DFT (PBE) predicts that MnFePtNi9 (P4mm) (-0.8% biaxial strain in the (110) plane) has an electronic density of states near the Fermi level (within about 0.4 eV) of 1.104 states/eV per atom, an electron spin polarization in an energy window around E_F of -35.58 % and a largest local magnetic moment (spin contribution) of 3.216 Bohr magnetons.
rSCAN predicts that Ta₂VC₃ (C2/c) has an electronic density of states near the Fermi level (within about 0.4 eV) of 0.424 states/eV per atom.
DFT (PBEsol) predicts that InAuO (P4̄2m) has an electronic density of states near the Fermi level (within about 0.4 eV) of 0.212 states/eV per atom.
DFT (PBE) predicts that WMoRuO₉ (P4mm) (+2% equibiaxial strain in (110), other strain components zero) (remark: doubtful) has an electronic density of states near the Fermi level (within about 0.4 eV) of 0.326 states/eV per atom.
DFT (PBE) predicts that Hf₃O₈ (Cmmm) (remark: doubtful) has an electronic density of states near the Fermi level (within about 0.4 eV) of 1.145 states/eV per atom.
DFT-LDA gives La₂BiSb₃ (Aem2) (biaxial ε_∥ = -1%, (001) plane) (remark: doubtful) an electronic density of states near the Fermi level (within about 0.4 eV) of 0.412 states/eV per atom.
DFT-LDA predicts that Nb₂CN (Pm) (biaxial ε_∥ = -3%, (100) plane) has an electronic density of states near the Fermi level (within about 0.4 eV) of 0.377 states/eV per atom.
DFT (PBEsol) gives Li3FeN2 (Ibam) (+0.5% uniaxial strain along [010]) an electronic density of states near the Fermi level (within about 0.4 eV) of 0.371 states/eV per atom, an electron spin polarization in an energy window around E_F of -32.16 %, a largest local magnetic moment (spin contribution) of 0.621 Bohr magnetons, a strain-induced change in total energy of 0.067 meV per atom and a uniaxial stress (tension positive) of 1.193 GPa.
DFT (PBE) predicts that Cu₆SeS₅ (P3m1) (+4.5% shear, axes [0001] and [11̄00]) has an electronic density of states near the Fermi level (within about 0.4 eV) of 0.320 states/eV per atom.
DFT (PBE) gives Zr2CN (Imma) an electronic density of states near the Fermi level (within about 0.4 eV) of 0.254 states/eV per atom and a ΔE relative to the R3̄m configuration of -0.361 meV per atom.
DFT-LDA predicts that NiCuIn₂ (P2/m) (cell parameters taken from NiAuIn₂) has an electronic density of states near the Fermi level (within about 0.4 eV) of 0.409 states/eV per atom.
AM05 predicts that Fe₂CoPt (Amm2) (+3% axial strain in the [001] direction) has an electronic density of states near the Fermi level (within about 0.4 eV) of 1.026 states/eV per atom, an electron spin polarization in an energy window around E_F of -57.75 % and a largest local magnetic moment (spin contribution) of 2.844 Bohr magnetons.